Relaxed structures from a DFT study of these cases:
- an O vacancy near the interface of amorphous Al2O3 on amorphous InGa3Zn2O8
- an O vacancy with added N near the interface of amorphous Al2O3 on amorphous InGa3Zn2O8

They can include metastable forms and reference structures, such as a clean host or a free molecule. Learned potentials proposed many of the starting structures, and made any amorphous part.

A periodic cell (Al52Ga30In10NO157Zn20, charge +5), relaxed in HSE06:
270
Lattice="11 0 0 0 11 0 0 0 25.3497" pbc="T T T"
O 9.696 5.281 0.059
In 2.478 3.792 0.348
O 7.52 9.11 0.301
Zn 7.099 0.068 0.559
Zn 3.657 0.676 0.584
O 5.767 7.004 0.85
Ga 3.813 7.111 0.842
O 0.9 8.582 0.948
Ga 5.603 4.973 0.964
O 5.755 3.073 1.143
O 3.764 5.282 1.179
O 0.019 0.847 1.448
In 10.96 5.824 1.537
O 3.199 10.059 1.531
O 2.915 2.199 1.664
O 8.794 3.436 1.748
Ga 8.53 8.635 1.712
Zn 1.459 10.673 1.948
O 6.088 0.306 2.225
Zn 10.515 2.677 2.198
O 8.662 10.391 2.287
O 9.735 7.429 2.39
O 0.759 4.161 2.454
Ga 5.997 2.058 2.602
O 3.979 7.761 2.583
O 6.116 5.336 2.803
Ga 5.708 7.183 3.124
Zn 7.937 4.271 3.239
O 7.292 8.166 3.211
Ga 3.723 9.728 3.246
Ga 9.998 0.119 3.295
O 1.028 6.633 3.414
Ga 2.846 1.999 3.468
O 0.312 9.811 3.496
O 2.592 0.232 3.8
O 7.286 2.492 3.829
Ga 10.889 8.028 3.784
In 7.018 10.278 3.796
O 4.634 2.473 3.869
Zn 4.815 4.519 3.981
O 10.09 1.813 4.07
Ga 1.362 4.654 4.116
Zn 2.879 7.026 4.128
O 5.177 9.736 4.344
Zn 8.404 7.12 4.467
O 3.117 5.173 4.599
O 1.836 2.845 4.705
O 8.448 5.308 4.708
O 2.823 8.812 4.844
O 8.754 10.772 4.902
O 5.117 7.173 4.963
Ga 8.341 1.653 5.09
Zn 1.547 10.302 5.091
O 9.899 7.997 5.341
Ga 5.424 2.362 5.601
O 5.869 4.15 5.673
O 6.618 0.982 5.832
O 0.558 4.668 5.795
Zn 10.749 2.853 5.895
Ga 4.453 8.786 5.886
Zn 4.799 5.886 6.341
O 8.829 2.744 6.487
In 7.713 4.791 6.616
O 0.519 10.217 6.646
In 2.443 3.762 6.654
In 9.241 9.649 6.724
O 4.029 2.346 6.779
Zn 10.814 6.183 6.798
O 4.484 10.404 6.885
O 7.182 9.194 7.054
O 1.436 7.032 7.333
Ga 6.261 10.755 7.268
O 0.95 2.418 7.5
O 9.246 5.681 7.603
O 6.261 6.082 7.598
O 3.674 5.066 7.697
O 4.204 8.036 7.686
Ga 0.909 8.677 7.769
Zn 1.421 0.503 7.889
O 9.036 0.214 8.163
O 10.148 8.595 8.314
O 6.2 1.137 8.545
Ga 4.507 1.905 8.497
In 8.122 2.113 8.519
Ga 3.86 9.812 8.611
O 7.138 3.97 8.68
Zn 2.944 6.685 8.697
In 6.209 7.843 8.736
O 2.02 9.612 8.815
O 3.23 0.715 8.923
Ga 5.419 4.844 8.878
Ga 0.408 2.756 9.306
Zn 8.883 5.083 9.387
O 9.653 3.194 9.541
O 5.538 9.725 9.472
O 4.57 3.306 9.665
O 0.335 0.895 9.767
O 1.678 3.992 9.794
O 4.876 6.316 9.914
O 7.795 7.295 9.924
Ga 9.511 7.889 9.872
Ga 9.665 10.992 9.911
O 10.094 6.262 10.445
Zn 2.059 0.167 10.46
Zn 6.319 0.205 10.542
O 2.124 6.989 10.544
O 8.223 1.028 10.569
Ga 3.136 3.387 10.835
O 9.854 9.451 10.925
In 0.823 5.462 11.17
O 3.075 9.808 11.292
O 2.486 1.827 11.557
In 9.169 2.602 11.713
Ga 4.492 6.401 11.742
Zn 7.874 6.361 11.757
O 10.991 3.604 11.932
Ga 2.237 8.316 11.862
O 5.368 0.999 12.027
O 3.587 4.727 12.014
O 8.186 4.466 12.085
O 6.108 6.971 12.381
Zn 3.804 0.049 12.615
O 10.369 1.128 12.812
Ga 9.909 9.085 12.802
Ga 1.165 1.552 12.87
O 3.52 7.491 12.943
O 8.518 7.883 12.934
O 0.68 8.335 12.953
O 0.72 5.655 13.27
Ga 6.221 1.862 13.381
O 2.066 0.07 13.531
Ga 6.768 8.285 13.541
O 8.069 2.129 13.596
O 6.014 3.672 13.646
Al 0.08 4.088 13.654
Al 7.823 4.128 13.799
Zn 4.154 4.188 13.753
O 6.554 10.071 13.782
O 1.304 2.901 14.067
Al 0.778 7.073 14.25
O 9.749 10.056 14.355
Ga 9.478 0.972 14.565
O 9.565 4.089 14.558
O 7.521 5.642 14.766
Al 3.789 7.533 14.78
O 4.265 5.752 15.006
O 5.554 1.388 15.089
O 5.817 7.657 15.096
O 3.427 9.315 15.101
O 10.375 7.309 15.247
Al 2.065 10.497 15.19
O 2.154 6.829 15.267
Al 6.512 10.875 15.324
O 3.339 3.482 15.479
Al 5.925 5.839 15.634
Al 8.827 6.512 15.685
Al 1.474 2.567 15.832
Al 9.999 9.017 15.821
O 8.123 0.39 15.9
O 10.563 1.963 15.867
Al 2.651 5.18 15.884
O 2.296 1.019 16.04
O 0.693 9.694 16.045
Al 4.853 2.745 16.118
O 0.909 4.335 16.13
O 8.343 8.242 16.07
Al 9.846 3.601 16.366
O 5.882 4.172 16.473
O 5.802 9.843 16.544
Al 6.665 8.252 16.724
Al 4.134 9.37 16.751
O 8.175 2.91 16.929
O 9.06 5.226 16.912
O 4.176 7.673 17.083
O 6.787 6.411 17.188
Al 7.408 4.464 17.343
Al 8.114 1.251 17.455
O 4.404 1.974 17.596
O 2.72 5.34 17.648
O 2.951 10.248 17.596
O 1.638 2.61 17.834
Al 1.197 9.659 17.784
Al 2.768 1.078 17.881
Al 1.177 4.422 18.038
O 10.38 3.514 18.231
Al 2.987 7.006 18.188
O 1.541 7.999 18.246
O 10.346 9.131 18.211
O 6.672 0.691 18.331
O 7.01 8.587 18.449
O 9.489 0.867 18.508
O 0.18 5.778 18.523
O 1.013 0.277 18.606
Al 0.047 1.878 18.593
Al 7.397 6.895 18.914
Al 9.574 5.105 18.992
Al 10.898 7.465 18.962
Al 5.227 1.604 19.122
O 7.638 4.784 19.09
O 9.122 6.895 19.204
Al 6.535 10.122 19.304
Al 9.6 10.294 19.357
O 3.529 1.005 19.625
O 4.9 9.401 19.64
O 3.541 6.88 19.864
O 5.988 2.963 20.097
O 6.097 6.493 20.083
O 8.082 10.119 20.227
O 0.596 1.979 20.329
O 1.786 4.567 20.351
Al 6.258 4.741 20.445
Al 1.135 0.217 20.459
O 2.296 9.831 20.536
O 5.79 0.48 20.609
O 0.544 7.325 20.642
Al 5.08 7.904 20.612
Al 3.968 10.575 20.624
O 9.892 4.759 20.805
O 10.618 10.314 20.767
Al 3.098 5.596 20.953
Al 1.39 3.134 21.348
Al 6.593 1.842 21.384
Al 1.948 8.263 21.37
O 4.522 4.698 21.502
Al 0.389 5.682 21.494
O 6.365 8.606 21.725
O 8.304 2.124 21.81
Al 8.869 3.846 21.911
O 7.311 4.774 21.947
O 3.761 8.248 21.861
Al 7.761 9.575 21.865
O 2.809 2.457 22.224
O 1.16 0.366 22.275
O 2.123 6.347 22.278
O 4.03 10.961 22.492
Al 4.251 3.369 22.644
O 0.64 4.13 22.574
Al 10.866 10.111 22.551
O 9.281 9.08 22.671
O 5.751 2.433 22.826
O 1.04 8.714 22.928
Al 2.597 0.851 23.029
O 7.249 10.982 22.956
O 10.676 6.38 23.159
Al 8.543 1.282 23.424
Al 6.829 5.66 23.384
Al 4.295 7.925 23.436
Al 9.466 7.582 23.55
Al 5.498 10.713 23.456
O 9.305 3.634 23.616
O 5.435 6.631 23.67
Al 1.423 7.031 23.831
O 10.12 0.535 23.871
O 7.878 6.993 23.951
Al 10.882 4.526 24.154
O 5.323 9.131 24.229
O 4.15 3.44 24.408
O 3.017 7.595 24.629
O 2.061 0.799 24.697
Al 5.833 2.548 24.704
O 6.764 4.509 24.789
Al 6.516 7.903 24.797
O 5.312 0.779 24.892
O 7.674 1.897 24.875
Al 0.361 1.271 25.021
O 0.494 3.035 25.132
O 1.262 5.562 25.058
O 10.153 8.387 25.134
Ga 8.481 3.796 25.335
N 0.389 8.133 25.308
